DFT results

PBE+D3(BJ) gives In2SSe (P-6m2) an incompressibility of 30 GPa.
AM05 gives CaCdBi4O12 (Pm) (remark: doubtful: it includes the strain energy of another functional's geometry) a formation energy referenced to the Pmn21 phases of CaBi2O6 and CdBi2O6 of -0.148 meV/atom.
LDA predicts that the IrPt (10-10) surface (R-3m) (4.0-Å-thick slab) has a mean NN distance of 2.587 angstrom, an extent of the slab's atomic coordinates along the surface normal of 4.329 angstrom and a shortest interatomic distance of 2.530 angstrom.
PBE predicts that a neutral Si vacancy in NiSi2 (Fm-3m) (24-atom cell, Ni-rich) has an energy of formation of 0.27 eV.
PBEsol gives GeIrPd (P4/nmm) an a-axis length of 3.839 angstrom, a c-axis lattice parameter of 6.272 angstrom, a crystal density of 13.34 g/cm³, a mean NN distance of 2.418 angstrom and a shortest interatomic distance of 2.387 angstrom.
PBEsol gives Al replacing Ge in GeNi2 (P6_3/mmc) (1 of 12 replaced) an a-axis length of 3.977 angstrom, a c-axis lattice parameter of 5.003 angstrom, an average distance from the dopant site to its 11 nearest neighbors of 2.514 angstrom and a volume change per atom of -0.081 %.
Measurements on undoped O2Si (quartz, P3121) find a band gap of 9.0 eV (approximate). LDA gives Ga replacing Si in α-quartz O2Si (P3_121) (1 of 9 replaced) a calculated maximum bandgap in the neighbourhood of the Fermi energy of 4.952 eV and a calculated highest occupied to lowest unoccupied eigenvalue gap of 0.000 eV.
Measurements on AlN (P63mc) find an ionisation energy of 9.5 eV (air-exposed epitaxial film, unchanged after sputter and anneal, synchrotron ARUPS). PBE0@PBE gives the AlN (110) surface (F-43m) (7.8-Å-thick slab) an IP of 6.79 eV.
PET-OMat-S (machine-learned potential) predicts that Y substituting for Ta (next to 3 S and 3 Se) in TaWS2Se2 (P3m1) (1 in 6) (remark: doubtful: it includes the strain energy of another functional's geometry) has a substitutional energy of 0.05 eV.
PBEsol predicts that the Si2Zr (001) surface (Fddd) (4.5-Å-thick slab) has an E_surf of 1.84 J m-2.
r2SCAN+rVV10 gives a neutral Si vacancy defect (site 4 of 5) in Ge4Si5Sn3 (P3m1) (periodic cell with 36 atoms) (remark: doubtful) a total magnetic moment per cell of 0.000 μ_B.
PBE+D3(BJ) gives Br substituting for S (next to 3 W) in NbWS4 (P-6m2) (1 in 16) an a-axis length of 3.229 angstrom, a c-axis lattice parameter of 11.94 angstrom, an average distance from the dopant site to its 3 nearest neighbors of 2.600 angstrom and a volume change per atom of -0.329 %.
PET-MAD-S 1.6 (machine-learned potential) gives Ta8N5 (P4/mmm) an incompressibility of 255 GPa.
PET-MAD-S 1.6 (machine-learned potential) predicts that MoN5Ti4 (C2/m) has a G_VRH of 128.3 GPa and a Hill Young's modulus E_H of 332.9 GPa.
r2SCAN+D3(BJ) predicts that a freestanding sheet of trigonal I3Sb (1 layer thick) has an electron affinity (EA) of 3.86 eV.
PBE gives AsBr4P3Pd4 (P1) an atomic volume of 22.3 Å³ per atom.